DFT results

Q: What does r2SCAN + spin-orbit coupling give for V2NiRh3 in Cmmm?
A: The V orbital moment for magnetization along the c axis is -0.002 μB, the Ni orbital moment for magnetization along the c axis is 0.023 μB, the mL(V) with spins along the a direction is -0.005 μB and the mL(Ni) with spins along the a direction is 0.019 μB.

Q: What does r2SCAN give for La3Co2Ge4 in C2/m?
A: The incompressibility is 74 GPa.

Task: estimate the r2SCAN result for ScNi4Zn in F-43m.
Answer: stiffness coefficient c11 250 GPa, stiffness coefficient c12 128 GPa and stiffness coefficient c44 86.7 GPa

Q: What does r2SCAN give for TiPt3Zn2 in P-3m1?
A: The unscreened Drude plasma energy is 4.04 eV, the lowest bare plasma energy over all polarisations is 3.73 eV, the lowest plasmon energy is 18.34 eV, the plasmonic quality factor −ε1/ε2 at 633 nm is 0.24, the solar energy absorption of an opaque layer is 40 % and the visible transmittance T_vis at a film thickness of 10 nm is 34 %.

Q: What does r2SCAN give for DyRh3B2 in P6/mmm?
A: The average volume of dysprosium atoms by Bader partitioning is 15.0 Å³, the average volume of rhodium atoms by Bader partitioning is 15.8 Å³ and the average volume of boron atoms by Bader partitioning is 7.8 Å³.

Task: estimate the r2SCAN result for Ba2Mg15Zn2 in R-3m.
Answer: unscreened Drude plasma energy 3.24 eV, lowest bare plasma energy over all polarisations 3.02 eV, lowest plasmon energy 9.98 eV, plasmonic quality factor −ε1/ε2 at 633 nm 1.2, solar energy absorption of an opaque layer 23 % and visible transmittance T_vis at a film thickness of 10 nm 23 %

Task: estimate the r2SCAN result for ScTi2V in P4/mmm.
Answer: mean atoms-in-molecules (AIM) charge on Sc 1.09 e, mean atoms-in-molecules (AIM) charge on Ti -0.06 e and mean atoms-in-molecules (AIM) charge on V -0.96 e

Task: estimate the r2SCAN result for IrAu2Zn3 in Cmmm.
Answer: imaginary part of the interband dielectric function at 0.5 eV 68, imaginary part of the interband dielectric function at 0.75 eV 48, imaginary part of the interband dielectric function at 1 eV 30, imaginary part of the interband dielectric function at 1.25 eV 25, imaginary part of the interband dielectric function at 1.5 eV 22 and imaginary part of the interband dielectric function at 2 eV 14

Task: estimate the r2SCAN result for Mn4GeSiC2 in P-6m2.
Answer: imaginary part of the interband dielectric function at 3 eV 19 and imaginary part of the interband dielectric function at 5 eV 14

Task: estimate the r2SCAN result for BaSr5Ag6 in Cmmm.
Answer: E_form -0.23 eV atom⁻¹

Q: What does r2SCAN shifted to the HSE06 gap give for GaAl2As3 in Cc?
A: The static refractive index n(0) is 2.96, the high-frequency dielectric constant is 8.79, the 589 nm refractive index is 3.30, the static electronic birefringence is 0.004, the Δn at 589 nm is 0.010 and the energy at which direct absorption first reaches 1 per micrometre is 2.40 eV.

Task: estimate the r2SCAN result for HoRu2P2 in I4/mmm.
Answer: stiffness coefficient c11 350 GPa, stiffness coefficient c12 137 GPa, stiffness coefficient c13 102 GPa, stiffness coefficient c33 273 GPa, stiffness coefficient c44 95.6 GPa and stiffness coefficient c66 158 GPa